Computed values

the aqueous Zn–Se oxidation reaction between Br2 and the Zn(OH)(H2O)2–SeH molecular cluster model of ZnSe (3 further explicit waters, etchant at 1 mol/L, multistep oxidation) was studied in r2SCAN-D4/SMD//B3LYP-D4 (remark: this method missed its lab check; the metal has fewer neighbors than in many solids, so may react far more easily than its film; the metal may hold too few waters; ωB97M-V's barriers on metals are below measured ones), where its largest free energy barrier at 25 °C measured from the reactants or any preceding minimum equals 24.5 kJ/mol and its log10(k_Eyring/s⁻¹) per bond at 25 °C with 1 mol/L etchant equals 8.5.
Within HSE06 hybrid DFT, an O vacancy neighboring a Zr vacancy in ordered Hf0.5Zr0.5O2 (space group Pc, No. 7) (on the O site with 1 Hf + 2 Zr neighbours at a mean 2.11 Å, net spin 1 μB at charge +1 and 0 μB at charge 0, in a metastable form at charge +1) is found to have a (+1/0) charge transition level above the VBM of 0.94 eV and a (+1/0) charge transition level below the CBM of 4.68 eV.
Within HSE06 hybrid DFT, Pt at the Bi position in tellurobismuthite (Bi2Te3) (remark: spin-orbit coupling matters here, and is left out; less sure for a partly filled d or f shell; this method missed its lab check) is found to have a (+1/-1) charge transition level above the VBM of 0.64 eV and a (+1/-1) charge transition level below the CBM of 0.23 eV.
an extra Cd atom in porous organosilicate dielectric (SiCOH) with 2 CH3 : 3 Si (charge 0, mean over cells) was studied in r2SCAN+rVV10 on r2SCAN geometries (remark: not checked against measurements; the glass is a bond-switching model), where its overall barrier to travel 10 Å from the most stable position equals 0.13 eV.
Within LAK on r2SCAN geometries, an O atom (neighbours Ga at 1.90 Å (which has 3 O), Ga at 2.02 Å (5 O), Ga at 2.04 Å (4 O), Zn at 2.06 Å (4 O); 3.06 Å from the defect) at an O vacancy holding one H (charge 0; as H on metal; the missing O was bonded to 1 Ga and 3 Zn; nearest metals Zn at 1.8 Å, Zn at 2.0 Å, Ga at 2.2 Å, Zn at 2.5 Å and Zn at 3.2 Å) in In-Ga-Zn oxide (amorphous, 1:3:6 metal atomic ratio) (remark: not checked against measurements; a learned potential made the glass; this form is never the stable one in HSE06) is found to have an isotropic component of the ¹⁷O hyperfine tensor of -70.7 MHz, a ¹⁷O hyperfine principal value (smallest in magnitude) of -61.2 MHz, a ¹⁷O hyperfine coupling Ayy (intermediate-magnitude principal value) of -61.2 MHz and a largest-magnitude ¹⁷O A-tensor principal component of -89.8 MHz.
interstitial oxygen near the interface between amorphous HfO2 and the underlying amorphous In3GaZn2O8 (1.4 Å into the amorphous HfO2 from interface 2, bonded to 2 Hf + 1 O at charge 0, bonded to 2 Hf + 1 Zn at charge -2) was studied in HISS (remark: one site in one model; the defect moves or rebonds away from this site; not converged with the cell's size; the same calculation in HSE06 missed its lab check), where its E(0/-2) − EV, with EV of amorphous In3GaZn2O8 equals 2.42 eV.
An N atom (bonded to 2 C and Hf; one of 2 alike) of intact adsorbed HfCp(NMe2)3 on clean InP(110) slab (coverage 0.68 per nm²) was studied in HSE06 ΔSCF on r2SCAN+rVV10 geometries (remark: not checked against measurements), where its N 1s CLS referenced to N bonded to 2 C and Hf in free CpHf(NMe2)3, average of 3 like atoms equals 0.43 eV.
Within HSE06 hybrid DFT, a Si atom (bonded to 4 N at 1.69 to 1.77 Å; 1.7 Å from the defect's centre; 4.3 Å into the amorphous Si3N4 from the interface at the N face (000-1) of Al0.25Ga0.75N) at an N dangling bond (backed by two Si) (charge 0; spin moment 1 μB; 3.4 Å into the amorphous Si3N4 from the interface at the N face (000-1) of Al0.25Ga0.75N) in a stack of Si3N4 on the polar faces of Al0.25Ga0.75N (remark: one small model of the interface) is found to have an IAO atomic charge of silicon in the electronic ground state of 1.46 e.
Within HISS, Pt at the Zr position in monoclinic ZrO2 (net spin 2 μB at charge +2 and 1 μB at charge +1) (remark: the same atoms are lower as another defect) is found to have a ΔQ (+2/+1) of 1.73 amu^½ Å and a ΔR_max between charge states +2 and +1 of 0.15 Å.
O at the N position neighboring O at the N position in AlN (charge +1, spin 1/2, about Cs symmetry, nucleus: Al with 4 N at 1.88 to 1.90 Å, 5.3 Å from the atom with the most spin) was studied in r2SCAN on HSE06 geometries (remark: this charge is never the stable one), where its e²qQ/h of ²⁷Al equals -1.59 MHz and its net spin within the atom's Voronoi cell equals 0.014 electrons.
Within r2SCAN + harmonic transition-state theory, interstitial Br diffusion in Ti5Si3 (space group P6_3/mcm, No. 193) (in the fastest direction, along [001], under 1 bar each of HBr and H2, as if the solution stayed dilute and no compound formed) (remark: not checked against measurements; one saddle of the network is mostly a move of host atoms, with an assumed prefactor) is found to have a log10 permeability in atoms/(m·s) at 100 °C of -26.6, a log10 permeability in atoms/(m·s) at 400 °C of -7.7 and a log10 permeability in atoms/(m·s) at 800 °C of 1.2.
K in an interstitial position in GaSb (with the pure elements as reservoirs) was studied in HSE06 hybrid DFT (remark: an unsure finite-size correction; a lower state may be missing; not checked against measurements), where its ΔHf (EF = E_VBM + Eg/2) equals 1.58 eV, its most stable charge state with the Fermi level at midgap equals 1 e and its defect formation energy ΔHD,q (q = +1, EF = EV) equals 1.14 eV.
Within PBEsol on r2SCAN geometries, Ga migration by the interstitial mechanism in NbSi2 (space group P6222) (remark: not checked against measurements) is found to have a diffusion barrier along [001] of 0.56 eV, a migration energy for three-dimensional diffusion of 0.56 eV and a highest saddle-point energy along the Ga diffusion path relative to bulk Ga of 4.13 eV.
the homogeneous gas reaction in which WBr5 and SiH(CH3)3 swap ligands to yield WHBr4 and SiBr(CH3)3 was studied in PW6B95-D3(BJ)//ωB97X-D3(BJ) (remark: not checked against measurements; strong spin-orbit coupling is left out), where its activation enthalpy ΔH‡ at 298 K for the doublet pathway from isolated reactants equals 11.9 kJ/mol.
Within RPBE, a single Al adatom on 1.5% biaxially tensile-strained Au(111) (remark: not checked against measurements; the adatom is metastable, as it's lower once it enters or rearranges the surface) is found to have a minimum activation energy for surface diffusion by hopping of 0.088 eV and a surface exchange barrier of 0.034 eV.
Within BEEF-vdW on rescaled rev-vdW-DF2 geometries, C49-TiSi2(021), Si-terminated, with one Si at 5.1 Å depth replaced by Sn (axes a < c < b) (remark: the same calculation in rev-vdW-DF2 missed its lab check on pure metals; the real surface would probably be partly covered by its own adatoms) is found to have an E_sub (Sn replacing Si, solid α-Sn and solid Si references) of 1.44 eV.